Q: What does HSE06 hybrid DFT give for the (11-20) facet of Pd2TeSe6 (P-31m) (film thickness 13.4 Å)?
A: The calculated smallest direct gap is 0.936 eV.

Q: What does MGGAC give for the point defect H_i[0] in In4NP2As (Pmm2) (periodic cell with 32 atoms)?
A: The density of states within about 0.4 eV of the Fermi energy is 0.110 states/eV per atom.

Task: estimate the DFT (PBEsol) result for the (100) facet of V2AgO6 (P-1) (film thickness 3.5 Å).
Answer: surface energy 0.28 J/m²

Q: What does r2SCAN meta-GGA give for Co2NiCu2 (I4mm)?
A: The density of states within about 0.2 eV of the Fermi energy is 0.705 states/eV per atom, the spin polarization near the Fermi level is -58.19 % and the highest spin magnetic moment among all atomic sites is 1.896 Bohr magnetons.

Task: estimate the HSE06 hybrid DFT result for the point defect Hg_Cd[0] in CdHgSeTe (R3m) (28-atom supercell, elemental reference states) (remark: doubtful: it includes the strain energy of another functional's geometry).
Answer: formation energy E_f 0.70 eV

Task: estimate the r2SCAN meta-GGA result for Ge substituting for Si in Sr3Fe3Si2NbO14 (P321) (1 in 6) (remark: not the ground state).
Answer: a 8.328 angstrom, length of lattice vector c 5.150 angstrom, mean dopant–neighbour distance over the 4 closest atoms 1.757 angstrom and ΔV_atom/V_atom 0.437 %

Task: estimate the r2SCAN meta-GGA result for the point defect Ba_i[0] in Ba2Sr3Ga5Sn (P-6m2) (periodic cell with 33 atoms) (remark: doubtful).
Answer: density of states within about 0.4 eV of the Fermi energy 0.288 states/eV per atom

Task: estimate the DFT (PBEsol) result for the (110) surface of FeIr4Zn (P4/mmm) (7.6 Å film) (remark: not the ground state).
Answer: density of states within about 0.2 eV of the Fermi energy 1.191 states/eV per atom, spin polarization near the Fermi level -0.43 % and highest spin magnetic moment among all atomic sites 2.646 Bohr magnetons

Task: estimate the mTASK result for the (11-20) facet of Sc3HfPd4 (R-3m) (film thickness 4.6 Å) (remark: doubtful).
Answer: density of states within about 0.2 eV of the Fermi energy 0.775 states/eV per atom

Q: What does WC give for the point defect Cu_Au[0] (next to 10 Au and 2 Cu) in Au8Cu (I4/mmm) (copper-rich, 27 atoms/cell) (remark: doubtful: it includes the strain energy of another functional's geometry)?
A: The formation energy E_f is 0.12 eV.

Q: What does r2SCAN meta-GGA give for the point defect In_Sn (site 3 of 3) in Pb5Sn3S4Se4 (Pmm2) (1/6 substitution)?
A: The a is 6.007 angstrom, the lattice parameter b is 6.021 angstrom, the length of lattice vector c is 12.10 angstrom, the mean dopant–neighbour distance over the 6 closest atoms is 2.973 angstrom and the ΔV_atom/V_atom is -1.005 %.

Q: What does PET-OMAD-S (machine-learned potential) give for Y4Si5Ge (C2/m)?
A: The bulk modulus K is 83 GPa.

Task: estimate the DFT (PBEsol) result for Y2Ni6B (Fm-3m).
Answer: mean atomic volume 12.8 Å³ per atom

Q: What does HSE06 hybrid DFT give for the (100) facet of Pd13Ni2 (P-1) (film thickness 9.3 Å)?
A: The calculated Eg is 0.00 eV.

Q: What does DFT-LDA give for Cr23C6-type Fe23B6?
A: The density of states within about 0.4 eV of the Fermi energy is 1.322 states/eV per atom, the spin polarization near the Fermi level is 9.16 % and the highest spin magnetic moment among all atomic sites is 2.244 Bohr magnetons.

Q: What does rVV10 give for a sheet of InSb5Se4Te5 (Cm) (1 layer)?
A: The direction-averaged hole mass mh (harmonic mean) is 0.462 m0.

Q: What does HSE06 hybrid DFT give for the point defect P_O in spinel GeCu2O4 (I41/amd) (1/16 substitution) (remark: doubtful)?
A: The calculated largest energy gap near the Fermi level is 1.089 eV and the highest spin magnetic moment among all atomic sites is 0.754 Bohr magnetons.

Q: What does HSE12s give for NiAgAl3 (R3m)?
A: The density of states within about 0.2 eV of the Fermi energy is 0.331 states/eV per atom.

Task: estimate the r2SCAN meta-GGA result for P substituting for O in cubic BaZrO3 (Pm-3m) (8.33% P).
Answer: net spin magnetisation per cell 1 Bohr magnetons and highest spin magnetic moment among all atomic sites 0.481 Bohr magnetons

Q: What does DFT (PBEsol) give for the point defect Ca_K in orthorhombic potassium niobium oxide (1/6 substitution)?
A: The calculated largest energy gap near the Fermi level is 1.751 eV and the calculated energy separation between the highest filled and lowest empty states is 0.000 eV.

Q: What does PET-OMat-S (machine-learned potential) give for GaAlAsSb (Pmc21)?
A: The bulk modulus K is 53 GPa.

Task: estimate the r2SCAN+D3(BJ)-ATM result for the (100) facet of Cs2RbNbOF5 (I4mm) (film thickness 9.9 Å).
Answer: surface energy 0.36 J/m²

Task: estimate the HISS result for the (10-10) facet of Fe5Sn (P-3m1) (film thickness 14.2 Å).
Answer: density of states within about 0.2 eV of the Fermi energy 0.199 states/eV per atom, spin polarization near the Fermi level 7.85 % and highest spin magnetic moment among all atomic sites 3.109 Bohr magnetons

Task: estimate the r2SCAN meta-GGA result for the point defect Zr_Ni in L12 Ni3Sn (Pm-3m) (1/24 substitution).
Answer: substitution energy E_sub 0.20 eV